DFT results

HISS+SOC run on MAX-phase Ti2GaN, +1.6% [1-100] uniaxial strain finished: calculated E_gap = 0.00 eV